Computed values

Calculations on Mg2CuZn3 (space group #166) with DFT (r2SCAN) yield a width of the photon-energy range with hyperbolic dispersion of 0.00 eV and an average interband contribution to Im(ε) in the 800–2500 nm range of 49.
Calculations on NpSe2BrCl (space group P-1) with r2SCAN+rVV10 yield a V_zz(Br) of -11.1 ×10²¹ V/m², an EFG asymmetry parameter η at the Br site of 0.41, a magnitude of e²qQ/h at the Br site of 82.9 MHz, a maximum bromine nuclear quadrupole resonance (NQR) frequency of 42.6 MHz, a V_zz(Cl) of -3.86 ×10²¹ V/m² and an EFG asymmetry parameter η at the Cl site of 0.97.
With DFT (r2SCAN), we obtain for KTlHg2F8 (space group #10) a conduction-band density-of-states effective mass of 0.62 mₑ, an effective density of states for electrons at room temperature of 1.2e+19 per cm³, a splitting between the lowest and second-lowest conduction bands of 2.50 eV, a hole effective mass of 7.8 mₑ, a m_h* (DOS) of 9.5 mₑ and a N_v at room temperature of 7.4e+20 per cm³.
With DFT (r2SCAN), we obtain for Y10RuCd3 (space group #194) a V_zz(Ru) of 11.3 ×10²¹ V/m², an EFG asymmetry parameter η at the Ru site of 0.00, a magnitude of e²qQ/h at the Ru site of 126 MHz, a maximum ruthenium nuclear quadrupole resonance (NQR) frequency of 37.8 MHz, a V_zz(Cd) of 5.21 ×10²¹ V/m² and an EFG asymmetry parameter η at the Cd site of 0.85.
Calculations on BaCu8Mg2V6O26 (space group #6) with DFT (r2SCAN) yield a magnetic moment per atom of 0.00 μB per atom.
With DFT (r2SCAN), we obtain for Co2Pd (space group #62) a closest Co–Co contact distance of 2.49 Å and a nearest-neighbour Co–Pd distance of 2.57 Å.
Calculations on PdAu6 (space group P4/mmm) with DFT (r2SCAN) yield an interband contribution to ε_2 at 3 eV of 10 and an interband contribution to ε_2 at 5 eV of 5.2.
With DFT (r2SCAN), we obtain for Au5Al (space group #12) a density of states at the Fermi level with spin-orbit coupling of 0.28 per eV per atom.
Calculations on MgZr4Pd5 (space group P4/mmm) with DFT (r2SCAN) yield a V/N of 18.1 Å^3/atom.
Calculations on Rb3Ag2PbCl9 (space group P-3m1) with r2SCAN+rVV10 yield a formation energy per atom of -1.48 eV per atom.
Calculations on Co8Al (space group #139) with DFT (r2SCAN) yield a modulus of elasticity in shear of 92.4 GPa, an elastic modulus (E) of 240 GPa, a lateral contraction ratio ν of 0.30, a calculated density of 8.30 g/cm^3, a bulk modulus B of 197 GPa and a universal anisotropy index A^U of 2.1.
Calculations on Na2Mg2P3O9N (space group P213) with DFT (r2SCAN) yield a nearest-neighbour P–O distance of 1.52 Å, a nearest-neighbour P–N distance of 1.75 Å, a nearest-neighbour Mg–O distance of 2.01 Å and a nearest-neighbour Na–O distance of 2.31 Å.
With DFT (r2SCAN), we obtain for LuPa2O6 (space group #71) a worst-axis ρ_0λ of 94.7 ×10⁻¹⁶ Ω m² and a transport spin polarization of 100 %.
With r2SCAN+rVV10 shifted to the HSE06 gap, we obtain for C4H14Cl4HgN2 (space group #14) an absorption threshold for vertical transitions at α = 1 μm⁻¹ of 4.34 eV, a calculated excess of the optical onset over the energy gap of 0.96 eV, an absorption threshold for vertical transitions at α = 10 μm⁻¹ of 4.41 eV, a direct absorption coefficient at 589 nm of 0.00 per μm and a photovoltaic efficiency limit of a 0.5 μm film from direct optical transitions of 0.0 %.
With DFT (r2SCAN), we obtain for KNa2Cl3 (space group #164) an average electron effective mass of 0.43 mₑ.
Calculations on PtZnAl4 (space group #141) with DFT (r2SCAN) yield a g(E_F) of 0.31 per eV per atom.
Calculations on CuFeS4 (space group #10) with DFT (r2SCAN) yield a Cu-3d N(E_F) per eV per Cu atom of 0.47, a Fe-3d N(E_F) per eV per Fe atom of 0.71 and a S-3p N(E_F) per eV per S atom of 0.24.
With DFT (r2SCAN), we obtain for La2Rh3PtGe4 (space group #115) an electron occupation of the 5d subshell per lanthanum atom of 2.1, a La 5d-band center vs. E_F (occupied states) of -2.70 eV, an electron occupation of the 4f subshell per lanthanum atom of 0.2, a La 4f-band center vs. E_F (occupied states) of -1.91 eV, an electron occupation of the 4d subshell per rhodium atom of 8.4 and a Rh 4d-band center vs. E_F (occupied states) of -2.72 eV.
With DFT (r2SCAN), we obtain for BaPt4Ga2 (space group P42/mnm) a nearest-neighbour Pt–Ga distance of 2.57 Å and a nearest-neighbour Ba–Ga distance of 3.09 Å.
With r2SCAN shifted to the HSE06 gap, we obtain for Hf3Ni4Bi2Sb2 (space group #121) a calculated excess of the optical onset over the energy gap of 0.46 eV, an absorption threshold for vertical transitions at α = 10 μm⁻¹ of 1.53 eV, a direct absorption coefficient at 589 nm of 43 per μm and a photovoltaic efficiency limit of a 0.5 μm film from direct optical transitions of 16.8 %.
Calculations on NiRuIn2 (space group #123) with DFT (r2SCAN) yield a CIELAB lightness L* of 74, a color coordinate a* of 0.00, a colour coordinate b* of 5 and a C* of 5.
Calculations on Pt2AuGe4 (space group C2/m) with DFT (r2SCAN) yield an interband contribution to ε_2 at 0.5 eV of 54, an interband contribution to ε_2 at 0.75 eV of 54, an interband contribution to ε_2 at 1 eV of 43, an interband contribution to ε_2 at 1.25 eV of 38, an interband contribution to ε_2 at 1.5 eV of 32 and an interband contribution to ε_2 at 2 eV of 21.
Calculations on NbCo4Ru (space group #216) with DFT (r2SCAN) yield a g(E_F) of 0.71 per eV per atom.
With DFT (r2SCAN), we obtain for Sr2HfIrO6 (space group #225) a V/N of 13.0 Å^3/atom.
Calculations on La2CuZn3Al4 (space group #115) with DFT (r2SCAN) yield a σ_abs/V for a small spherical nanoparticle in water at λ = 400–700 nm of 14 μm²/μm³ and a σ_abs/V for a small spherical nanoparticle in water at λ = 700–1350 nm of 5.8 μm²/μm³.
With DFT (r2SCAN), we obtain for Ca3In2Sn3 (space group #63) an electron occupation of the 5s subshell per indium atom of 1.3, an In 5s-band center vs. E_F (occupied states) of -6.00 eV, an electron occupation of the 5p subshell per indium atom of 2.3, an In 5p-band center vs. E_F (occupied states) of -3.27 eV, an electron occupation of the 5s subshell per tin atom of 1.5 and a Sn 5s-band center vs. E_F (occupied states) of -7.33 eV.
With DFT (r2SCAN), we obtain for Ba5AgSi2 (space group #140) a Ba-5d N(E_F) per eV per Ba atom of 0.59, an Ag-4d N(E_F) per eV per Ag atom of 0.011 and a Si-3p N(E_F) per eV per Si atom of 0.44.
With DFT (r2SCAN), we obtain for Y2Co2In2C (space group #12) a C46 of 2.5 GPa.
With DFT (r2SCAN), we obtain for Sc6Zr2N (space group #15) a magnetic moment per atom of 0.34 μB per atom.
Calculations on Cs4PbNp3O12 (space group Im-3m) with DFT (r2SCAN) yield a V/N of 17.4 Å^3/atom.
With DFT (r2SCAN), we obtain for Ba3TeO6 (space group #225) a V_zz(Te) of 0.00 ×10²¹ V/m², a V_zz(O) of 8.15 ×10²¹ V/m², an EFG asymmetry parameter η at the O site of 0.00, a magnitude of e²qQ/h at the O site of 5.05 MHz and a maximum oxygen nuclear quadrupole resonance (NQR) frequency of 1.51 MHz.
Calculations on Li3AuO2 (space group #136) with DFT (r2SCAN) yield a mean Li Bader volume of 3.1 Å³, a mean Au Bader volume of 30.5 Å³ and a mean O Bader volume of 15.8 Å³.